First-principles data

Compound & System & Method & Remark & Result \\
\hline
clean (110) surface of tungsten & reaction HfCp(NMe2)3 → Hf(C5H5)(NMe2)2* + NMe2* (HfCp(NMe2)3 = (cyclopentadienyl)tris(dimethylamido)hafnium) at a full inhibitor layer of iodoethane (bound by EtI → C2H4* + I* + ½ H2; 2.7 per nm²), slab cell with a surface area of 1.48 nm² & r2SCAN+rVV10 & not checked against measurements; the inhibitors move aside, over an unknown barrier & TS energy relative to separated reactants 1.48 eV; E$_{TS}$ − E$_{IS}$, with the adsorbed state as initial state (IS) 2.25 eV; change in transition-state energy on inhibition, inhibited minus uninhibited, most favourable site on each surface 4.45 eV; reaction energy with the products still adsorbed, referenced to the separated reactants -0.16 eV \\
a-SiO$_2$ with a surface OH coverage of 4.1 per nm² & reaction O-H* + MoCp2H2 → O-MoH(C5H5)2* + H2 (MoCp2H2 = bis(cyclopentadienyl)dihydridomolybdenum) at a full inhibitor layer of bis(dimethylamino)dimethylsilane (bound by SiMe2(NMe2)2 + H* → SiC4H12N* + C2H7N; 2.1 per nm²), less one molecule per cell,, slab cell with a surface area of 1.45 nm² & ωB97M-V//r2SCAN+rVV10 & not checked against measurements; a spectator ligand has slipped on or left its metal; includes a rearrangement of the surface; one patch of a glass that a learned potential made; the reference layer relaxed to a lower form; the slab has a lower form & TS energy relative to separated reactants 1.91 eV; E$_{TS}$ − E$_{IS}$, with the adsorbed state as initial state (IS) 2.79 eV; change in transition-state energy on inhibition, inhibited minus uninhibited, most favourable site on each surface 1.71 eV \\